Simulation summary

## the aqueous reaction H3PO4 + SiF(OH)3 → HF + Si(OH)3(OP(O)(OH)2), undissociated molecules at 1 mol/L in pure water, no explicit solvent
PBE0-D3(BJ)/SMD//B3LYP-D4 results
remark: checked against only a few measurements; the continuum hydrates HF too weakly
ΔG of reaction (25 °C): 39.8 kJ/mol

## aq. reaction producing CH$_3$COOH + SiH$_3$(OH) from CH$_3$C(O)OOH + SiH$_4$, purely implicit solvation in pure water, undissociated molecules at 1 M
PBE0-D3(BJ)/SMD//B3LYP-D4 results
remark: checked against only a few measurements
ΔG of reaction (25 °C): -407.2 kJ/mol

## aq. reaction producing NH$_3$ + GaBr(OH)$_2$(H$_2$O) from HBr + Ga(OH)$_2$(NH$_2$)(H$_2$O), purely implicit solvation in pure water, undissociated molecules at 1 M
PBE0-D3(BJ)/SMD//B3LYP-D4 results
remark: checked against only a few measurements
ΔG of reaction (25 °C): -34.4 kJ/mol

## the aqueous reaction SiF2(NH2)(N(SiH3)2) + H2O → SiF2(OH)(NH2) + SiH3(NHSiH3), undissociated molecules at 1 mol/L in pure water, no explicit solvent
PBE0-D3(BJ)/SMD//B3LYP-D4 results
remark: checked against only a few measurements
ΔG of reaction (25 °C): -38.1 kJ/mol

## aq. reaction producing CH$_3$COOH + Ge(OH)(GeH$_3$)(SiH$_3$)(OSiH$_3$) from CH$_3$C(O)OOH + Ge(OH)(GeH$_3$)(SiH$_3$)$_2$, purely implicit solvation in pure water, undissociated molecules at 1 M
DLPNO-CCSD(T)/CBS//B3LYP-D4 plus ωB97M-V/SMD solvation results
remark: checked against only a few measurements
ΔG of reaction (25 °C): -450.2 kJ/mol

## aq. reaction producing SBr(GeH$_3$) + GeH$_2$Br(OH) from Br$_2$ + S(GeH$_3$)(GeH$_2$OH), purely implicit solvation in pure water, undissociated molecules at 1 M
DLPNO-CCSD(T)/CBS//B3LYP-D4 plus ωB97M-V/SMD solvation results
remark: checked against only a few measurements
ΔG of reaction (25 °C): -70.8 kJ/mol

## aqueous reaction Si(NH2)3(NHSi(NH2)3) + H3PO4 → Si(NH2)4 + Si(NH2)3(OP(O)(OH)2), purely implicit solvation in pure water, undissociated molecules at 1 M
ωB97M-V/C-PCM//B3LYP-D4 results
remark: checked against only a few measurements
ΔG of reaction (25 °C): -69.6 kJ/mol

## the aqueous reaction H2O + H4O6Si2 (SMILES O[Si]1(O)O[Si](O)(O)O1) → Si(OH)3(OSi(OH)3), undissociated molecules at 1 mol/L in pure water, no explicit solvent
r2SCAN-D4/SMD//B3LYP-D4 results
remark: checked against only a few measurements
ΔG of reaction (25 °C): -78.4 kJ/mol